compound; system; method; DOS near E_F (about ±0.4 eV) [states/eV per atom]
C14 ScOs2; +1.5% strain along the [1-100] axis, no transverse cell relaxation; r²SCAN; 0.862